cation-deficient wurtzite Zn0.67Mg0.33O with 2.08% of cation sites vacant to compensate Sn on 2.08% of cation sites, fully relaxed Zn30Mg16SnO48 supercell, one special quasi-random structure by r²SCAN+rVV10 (remark: not checked against measurements; linear only in small strains; functionals disagree widely) => squared thickness-mode coupling factor k_t² 37.3 %
Gd-doped wurtzite Al0.75Sc0.25N with Gd on 2.08% of cation sites, fully relaxed Al35Sc12GdN48 supercell, one special quasi-random structure by r²SCAN+rVV10 (remark: this method missed its lab check) => squared thickness-mode coupling factor k_t² 15.5 %
wurtzite AlN with Zn on 12.5% of the cation sites and Si on 12.5% of the cation sites, stress-free, one quasi-random Al36Zn6Si6N48 cell by r²SCAN+rVV10 (remark: this method missed its lab check) => squared thickness-mode coupling factor k_t² 4.7 %
wurtzite GaN with La on 33.3% of the cation sites, (0001) film at +2% biaxial strain, one quasi-random Ga32La16N48 cell by GGA-PBEsol (remark: not checked against measurements; functionals disagree widely) => squared thickness-mode coupling factor k_t² 8.7 %
wurtzite GaN with 12.5% Zn and 12.5% Si on the cation sublattice, fully relaxed Ga36Zn6Si6N48 supercell, one special quasi-random structure by GGA-PBEsol (remark: not checked against measurements) => squared thickness-mode coupling factor k_t² 1.3 %
Sc-doped wurtzite AlN with Sc on 45.8% of cation sites, fully relaxed Al26Sc22N48 supercell, one special quasi-random structure by r²SCAN (remark: the same calculation in r2SCAN+rVV10 missed its lab check; functionals disagree widely) => squared thickness-mode coupling factor k_t² 32.8 %
wurtzite Al0.75Sc0.25N with Ga on 8.33% of the cation sites, (0001) film at +1% biaxial strain, one quasi-random Al32Sc12Ga4N48 cell by r²SCAN+rVV10 (remark: this method missed its lab check) => squared thickness-mode coupling factor k_t² 18.6 %
wurtzite AlN with Sr on 12.5% of the cation sites and Ge on 12.5% of the cation sites, stress-free, one quasi-random Al36Sr6Ge6N48 cell by r²SCAN+rVV10 (remark: this method missed its lab check) => squared thickness-mode coupling factor k_t² 4.4 %
Sc-doped wurtzite AlN with Sc on 41.7% of cation sites, (0001) thin film under +2% biaxial strain, one quasirandom Al28Sc20N48 supercell by DFT-LDA (remark: the same calculation in r2SCAN+rVV10 missed its lab check; functionals disagree widely) => squared thickness-mode coupling factor k_t² 59.0 %
Sc-doped wurtzite GaN with Sc on 12.5% of cation sites, fully relaxed Ga42Sc6N48 supercell, one special quasi-random structure by HSE (remark: not checked against measurements) => squared thickness-mode coupling factor k_t² 3.3 %
wurtzite AlN with 8.33% Ga and 8.33% Lu on the cation sublattice, fully relaxed Al40Ga4Lu4N48 supercell, one special quasi-random structure by DFT-LDA (remark: the same calculation in r2SCAN+rVV10 missed its lab check) => squared thickness-mode coupling factor k_t² 8.5 %
Ga-doped wurtzite Al0.75Sc0.25N with Ga on 16.7% of cation sites, fully relaxed Al28Sc12Ga8N48 supercell, one special quasi-random structure by HSE (remark: the same calculation in r2SCAN+rVV10 missed its lab check) => squared thickness-mode coupling factor k_t² 13.1 %
cation-deficient wurtzite Al0.67Sc0.33N with 2.08% of cation sites vacant to compensate Ge on 6.25% of cation sites, fully relaxed Al28Sc16Ge3N48 supercell, one special quasi-random structure by DFT-LDA (remark: the same calculation in r2SCAN+rVV10 missed its lab check) => squared thickness-mode coupling factor k_t² 25.3 %
La-doped wurtzite Al0.75Sc0.25N with La on 16.7% of cation sites, (0001) thin film under +3% biaxial strain, one quasirandom Al28Sc12La8N48 supercell by GGA-PBEsol (remark: the same calculation in r2SCAN+rVV10 missed its lab check) => squared thickness-mode coupling factor k_t² 26.0 %
wurtzite GaN with Mg on 25% of the cation sites and Hf on 25% of the cation sites, stress-free, one quasi-random Ga24Mg12Hf12N48 cell by GGA-PBEsol (remark: not checked against measurements) => squared thickness-mode coupling factor k_t² 22.7 %
wurtzite GaN with Nd on 25% of the cation sites, stress-free, one quasi-random Ga36Nd12N48 cell by HSE (remark: not checked against measurements) => squared thickness-mode coupling factor k_t² 4.1 %
wurtzite AlN with 16.7% Ca and 8.33% Ta on the cation sublattice, fully relaxed Al36Ca8Ta4N48 supercell, one special quasi-random structure by HSE (remark: the same calculation in r2SCAN+rVV10 missed its lab check) => squared thickness-mode coupling factor k_t² 9.6 %
Mg-doped wurtzite BeO with Mg on 50% of cation sites, fully relaxed Be24Mg24O48 supercell, one special quasi-random structure by r²SCAN (remark: not checked against measurements) => squared thickness-mode coupling factor k_t² 23.2 %
wurtzite GaN with Mg on 8.33% of the cation sites and Zr on 8.33% of the cation sites, (0001) film at +2% biaxial strain, one quasi-random Ga40Mg4Zr4N48 cell by r²SCAN+rVV10 (remark: not checked against measurements) => squared thickness-mode coupling factor k_t² 7.2 %
wurtzite AlN with 25% Mg and 12.5% V on the cation sublattice, fully relaxed Al30Mg12V6N48 supercell, one special quasi-random structure by r²SCAN+rVV10 (remark: this method missed its lab check; the gap is narrow, which makes responses unsure) => squared thickness-mode coupling factor k_t² 9.5 %
La-doped wurtzite AlN with La on 16.7% of cation sites, (0001) thin film under -3% biaxial strain, one quasirandom Al40La8N48 supercell by r²SCAN+rVV10 (remark: this method missed its lab check) => squared thickness-mode coupling factor k_t² 1.4 %
Y-doped wurtzite GaN with Y on 8.33% of cation sites, (0001) thin film under -3% biaxial strain, one quasirandom Ga44Y4N48 supercell by GGA-PBEsol (remark: not checked against measurements) => squared thickness-mode coupling factor k_t² 0.8 %
wurtzite Al0.67Sc0.33N with 4.17% Mg and 4.17% Si on the cation sublattice, fully relaxed Al28Sc16Si2Mg2N48 supercell, one special quasi-random structure by DFT-LDA (remark: the same calculation in r2SCAN+rVV10 missed its lab check) => squared thickness-mode coupling factor k_t² 26.3 %
wurtzite AlN with 12.5% In and 12.5% Y on the cation sublattice, fully relaxed Al36In6Y6N48 supercell, one special quasi-random structure by GGA-PBEsol (remark: the same calculation in r2SCAN+rVV10 missed its lab check) => squared thickness-mode coupling factor k_t² 9.5 %